[CCSD(T)//ωB97X-D3(BJ)] RuO3⁻ formation by electron attachment to gas-phase RuO3F with loss of a neutral fluorine atom (remark: not checked against measurements; some of this molecule's thresholds have a large triples correction): 0 K thermochemical threshold energy = -0.03 eV
[PBE0-D3(BJ)//ωB97X-D3(BJ)] the gas-phase dissociative electron attachment e⁻ + IrMeCl3 → IrCl3⁻ + CH3 (remark: not checked against measurements; a ground state's spin is unsure): 0 K thermochemical threshold energy = -1.01 eV
[ωB97M-V//ωB97X-D3(BJ)] gas-phase dissociative electron attachment e⁻ + AlCl(NHtBu) → AlCl⁻ + NHtBu (remark: not checked against measurements): 0 K thermochemical threshold energy = 2.02 eV
[PBE0-D3(BJ)//ωB97X-D3(BJ)] gas-phase negative-ion formation process LuS + e⁻ → S⁻ + Lu (remark: not checked against measurements; includes a large, rough spin-orbit shift; an atom's spin-orbit lowering may be too small): 0 K thermochemical threshold energy = 3.19 eV
[PBE0-D3(BJ)//ωB97X-D3(BJ)] gas-phase ion-pair formation e⁻ + InMe2(NEtMe) → InMe(NEtMe)⁺ + CH3⁻ + e⁻ (remark: not checked against measurements): 0 K thermochemical threshold energy = 8.56 eV
[PBE0-D3(BJ)//ωB97X-D3(BJ)] gas-phase dissociative ionization e⁻ + SiMe3(tBu) → SiMe2(tBu) + CH3⁺ + 2 e⁻ (remark: not checked against measurements): 0 K thermochemical threshold energy = 13.77 eV
[CCSD(T)//ωB97X-D3(BJ)] AsO(OH)⁺ + OH + 2e⁻ channel in electron ionization of gas-phase AsO(OH)2 (remark: not checked against measurements): 0 K thermochemical threshold energy = 12.19 eV
[r²SCAN-D4//ωB97X-D3(BJ)] reaction ZrF4(NH3)(g) + e⁻ → ZrF3(NH3)⁺(g) + F(g) + 2e⁻ (remark: not checked against measurements): 0 K thermochemical threshold energy = 12.73 eV
[ωB97M-V//ωB97X-D3(BJ)] gas-phase dissociative electron attachment e⁻ + BCl2(NEtMe) → BCl2⁻ + NEtMe (remark: not checked against measurements): 0 K thermochemical threshold energy = 3.97 eV
[B2GP-PLYP-D3(BJ)//ωB97X-D3(BJ)] gas-phase dissociative electron attachment e⁻ + GeH2(NCMe) → GeH2⁻ + MeCN, NCMe: acetonitrile (remark: not checked against measurements): 0 K thermochemical threshold energy = -0.32 eV
[PBE0-D3(BJ)//ωB97X-D3(BJ)] gas-phase ion-pair formation e⁻ + WOCl4(NHMe2) → WOCl3(NHMe2)⁺ + Cl⁻ + e⁻ (remark: not checked against measurements): 0 K thermochemical threshold energy = 6.37 eV
[r²SCAN-D4//ωB97X-D3(BJ)] gas-phase electron-impact dissociative ionization e + Co2(CO)8 → Co(CO)4⁺ + Co(CO)4 + 2e (remark: not checked against measurements; the double hybrid and the other functionals disagree; a ground state's spin is unsure): 0 K thermochemical threshold energy = 9.43 eV
[ωB97M-V//ωB97X-D3(BJ)] gas-phase dissociative ionization e⁻ + Ni(MeCp)(OH) → Ni(OH)⁺ + MeCp + 2 e⁻ (remark: not checked against measurements): 0 K thermochemical threshold energy = 11.73 eV
[PBE0-D3(BJ)//ωB97X-D3(BJ)] gas-phase dissociative ionization e⁻ + B(iPr)Cl2 → B(iPr)Cl⁺ + Cl + 2 e⁻ (remark: not checked against measurements): 0 K thermochemical threshold energy = 11.68 eV
[CCSD(T)//ωB97X-D3(BJ)] ion-pair production in the gas phase (e + ScCl3(OH2) → H2O⁺ + ScCl3⁻ + e) (remark: not checked against measurements): 0 K thermochemical threshold energy = 12.11 eV
[PBE0-D3(BJ)//ωB97X-D3(BJ)] electron-impact ion-pair formation from gas-phase SbFCl giving SbCl⁺ and F⁻ (remark: not checked against measurements): 0 K thermochemical threshold energy = 9.45 eV
[ωB97M-V//ωB97X-D3(BJ)] gas-phase dissociative ionization e⁻ + n-C3F7I → C2F5 + CF2I⁺ + 2 e⁻, parent molecule: heptafluoro-1-iodopropane: 0 K thermochemical threshold energy = 11.76 eV
[r²SCAN-D4//ωB97X-D3(BJ)] the gas-phase ion-pair formation e⁻ + LaBr → La⁺ + Br⁻ + e⁻ (remark: not checked against measurements; a ground state's spin is unsure; an atom's spin-orbit lowering may be too small): 0 K thermochemical threshold energy = 6.70 eV
[B2GP-PLYP-D3(BJ)//ωB97X-D3(BJ)] gas-phase dissociative electron attachment e⁻ + SnCl(NMe2)2 → SnCl(NMe2)⁻ + NMe2 (remark: not checked against measurements): 0 K thermochemical threshold energy = -0.13 eV
[PBE0-D3(BJ)//ωB97X-D3(BJ)] gas-phase dissociative electron attachment e⁻ + PtCp(OH) → Pt(OH) + Cp⁻ (remark: not checked against measurements): 0 K thermochemical threshold energy = 1.65 eV
[B2GP-PLYP-D3(BJ)//ωB97X-D3(BJ)] the gas-phase dissociative ionization e⁻ + SiH3(nPr) → SiH2(nPr) + H⁺ + 2 e⁻ (remark: not checked against measurements): 0 K thermochemical threshold energy = 17.42 eV
[B2GP-PLYP-D3(BJ)//ωB97X-D3(BJ)] gas-phase dissociative ionization e⁻ + TaCl(OEt) → TaCl⁺ + OEt + 2 e⁻ (remark: not checked against measurements; a ground state's spin is unsure; a structure keeps a stray imaginary mode): 0 K thermochemical threshold energy = 13.02 eV
[ωB97M-V//ωB97X-D3(BJ)] gas-phase dissociative ionization e⁻ + WMe3 → WMe2 + CH3⁺ + 2 e⁻ (remark: not checked against measurements): 0 K thermochemical threshold energy = 12.76 eV
[B2GP-PLYP-D3(BJ)//ωB97X-D3(BJ)] the gas-phase dissociative ionization e⁻ + GeCl3(NEt2) → GeCl3⁺ + NEt2 + 2 e⁻ (remark: not checked against measurements): 0 K thermochemical threshold energy = 11.61 eV
[PBE0-D3(BJ)//ωB97X-D3(BJ)] gas-phase ion-pair formation e⁻ + InMe(hfac) → InMe⁺ + hfac⁻ + e⁻, hfac: hexafluoroacetylacetonato (remark: not checked against measurements): 0 K thermochemical threshold energy = 6.03 eV
[CCSD(T)//ωB97X-D3(BJ)] capture of a free electron by vapor-phase SnCl(OH)2 with dissociation to SnCl(OH)⁻ + OH (remark: not checked against measurements): 0 K thermochemical threshold energy = 0.71 eV
[CCSD(T)//ωB97X-D3(BJ)] reaction NH3(g) + e⁻ → NH2⁺(g) + H(g) + 2e⁻: 0 K thermochemical threshold energy = 15.66 eV
[B2GP-PLYP-D3(BJ)//ωB97X-D3(BJ)] gas-phase ion-pair formation e⁻ + SbH2(NHMe) → SbH2⁻ + NHMe⁺ (rearranged) + e⁻ (remark: not checked against measurements): 0 K thermochemical threshold energy = 7.01 eV
[CCSD(T)//ωB97X-D3(BJ)] the gas-phase dissociative ionization e⁻ + SiH3(nBu) → SiH3⁺ + nBu + 2 e⁻ (remark: not checked against measurements): 0 K thermochemical threshold energy = 11.71 eV
[r²SCAN-D4//ωB97X-D3(BJ)] gas-phase dissociative ionization e⁻ + BMe2(OAc) → BMe(OAc) + CH3⁺ + 2 e⁻ (remark: not checked against measurements): 0 K thermochemical threshold energy = 13.37 eV
[CCSD(T)//ωB97X-D3(BJ)] gas-phase electron-impact dissociative ionization NbI + e⁻ → I⁺ + Nb + 2e⁻ (remark: not checked against measurements; includes a large, rough spin-orbit shift): 0 K thermochemical threshold energy = 13.42 eV
[ωB97M-V//ωB97X-D3(BJ)] gas-phase dissociative electron attachment e⁻ + SiF2(SMe) → SiF(SMe) + F⁻ (remark: not checked against measurements): 0 K thermochemical threshold energy = 1.13 eV